Simulation summary

crystal & space group & system & theory & remark & result \\
\hline
polar orthorhombic (Pca21) Hf0.5Zr0.5O2 & - & (001) film at +1% biaxial strain, one quasi-random Hf16Zr16O64 cell, uniform polarization reversal with the polar and spacer layers swapping roles & r²SCAN+rVV10 & - & mean travel of the anions relative to the cations 0.555 Å; effective charge of an anion over its travel -1.92 e \\
amorphous InGaZnO_x (In/Ga/Zn molar ratio 4/1/1) & - & 12 Zn atoms, defect-free, quenched sample 4 & r2SCAN meta-GGA & not checked against measurements; a learned potential made the glass & standard deviation over atoms of the initial-state Zn 1s shift 0.26 eV; lowest initial-state Zn 1s binding-energy shift (relative to their mean) -0.39 eV; highest initial-state Zn 1s binding-energy shift (relative to their mean) 0.51 eV \\
amorphous InGaZnO_x (In/Ga/Zn molar ratio 1/3/6) & - & O atom (neighbours Ga at 1.82 Å (which has 3 O), Ga at 2.01 Å (5 O), In at 2.28 Å (6 O), Zn at 2.28 Å (4 O); 5.49 Å from the defect) at an O vacancy (charge +1; the missing O was bonded to 1 Ga and 3 Zn; nearest metals Zn at 2.1 Å, Zn at 2.2 Å, Zn at 2.5 Å, Ga at 2.5 Å and Ga at 3.1 Å) & HSE06 on r²SCAN geometries & a learned potential made the glass; this form is never the stable one in HSE06 & net s spin on the atom (in its PAW sphere) 0.003 electrons; net p spin on the atom (in its PAW sphere) 0.060 electrons \\
the gas-phase ion-pair formation e⁻ + C2F3Cl → C2F3⁺ + Cl⁻ + e⁻ & - & parent molecule: chlorotrifluoroethylene & B2GP-PLYP-D3(BJ)//ωB97X-D3(BJ) & not checked against measurements; a ground state's spin is unsure & thermochemical threshold energy at 0 K 10.52 eV \\
YAG (Al$_{5}$Y$_{3}$O$_{12}$) & Ia$\bar{3}$d & point defect Ru$_{i}$, in the growth that favours it most, with chemical potentials relative to the elements of 0 eV for Ru & r²SCAN with HSE06 band edges & a lower state may be missing; not checked against measurements & formation energy with Fermi level at valence band top (charge +2) 0.26 eV; formation energy with Fermi level at valence band top (charge +1) 4.12 eV; formation energy with Fermi level at valence band top (charge 0) 8.19 eV; formation energy with Fermi level in mid gap 6.52 eV \\
cleavage of nitrogen from surface-bound CH$_{3}$N, with CH$_{3}$ and N both staying adsorbed, on tetragonal WSi$_{2}$(112) terminated by silicon & - & - & optB88-vdW//rev-vdW-DF2 & the same calculation in rev-vdW-DF2 missed its lab check & activation barrier from the adsorbed reactant 1.95 eV \\
the reaction Mo(PhEt)2* → Mo(cyclo[C(CHCH3)CHCHCHCHCH])(PhEt)* + H* on Mo(110) precovered with 4.6 CN per nm² & - & 1.75 nm² cell, PhEt: ethylbenzene & rev-vdW-DF2 & - & C-H distance in the transition state (breaking bond) 1.56 Å; magnitude of the transition state's imaginary frequency (rigid slab) 835 cm-1; net Bader charge on the adsorbate in the transition state -0.55 e; zero-point correction to the forward barrier -0.16 eV \\
single O$_{2}$ molecule in an interstitial position in low-density (5.53 g/cm³) amorphous InGaZnO$_{4}$ & - & at a site beside a void where it rests at charge 0 as a triplet O2 molecule, with O bonded to no metal, and O bonded to no metal & HISS & a learned potential made the glass; not checked against measurements, and a related check on crystals missed; one site in one model & transition level below conduction band (0/-2) 0.36 eV; transition level below conduction band (0/-1) 0.54 eV; transition level below conduction band (-1/-2) 0.18 eV \\
the third transition state in the aqueous cleavage of the Si-N bond of Si(NH2)2F-NHSiH3 (a cluster model of silicon nitride) by F⁻ & - & 4 further explicit waters, etchant at 1 mol/L, associative path; at this point: Si-F forms & ωB97M-V/SMD//B3LYP-D4 & - & Si-N Wiberg bond order (bond to the leaving group) 0.67; intrinsic atomic orbital charge on the central Si 1.80 e; intrinsic atomic orbital charge on the leaving N -1.20 e; Si-F Wiberg bond order (forming bond) 0.19 \\
amorphous In-Ga-O with In:Ga = 1:2 & - & In atom (neighbours O at 2.06, 2.09, 2.10, 2.14 and 2.22 Å; nearest metal Ga at 3.13 Å; 2.52 Å from the defect) at interstitial H (charge 0; as H on metal; nearest metals Ga at 2.1 Å, Ga at 2.5 Å, In at 2.5 Å, Ga at 2.6 Å and Ga at 3.1 Å) & r2SCAN meta-GGA & a learned potential made the glass; this form is never the stable one in HSE06 & net s spin on the atom (in its PAW sphere) -0.004 electrons; net p spin on the atom (in its PAW sphere) -0.004 electrons; net d spin on the atom (in its PAW sphere) 0.001 electrons \\
an extra Li atom in amorphous Zr2Al2O7 & - & charge 0, mean over cells & r2SCAN meta-GGA & not checked against measurements; a learned potential made the glass; a lower path may be missing; charge or spin leaves the guest in some cells & barrier to migrate 10 Å from its lowest site 1.95 eV \\
diamond cubic Si & Fd-3m & As on Si's site next to Pt on Si's site, charge -1, spin 1, about C3v symmetry, nucleus: Si with 4 Si at 2.36 Å, 7.69 Å from the atom with the most spin, mean of 6 alike & DD-PBE0 on HSE06 geometries & the ground state is unsure; sensitive to the k-mesh & net spin on the atom (in its Voronoi cell) 0.014 electrons \\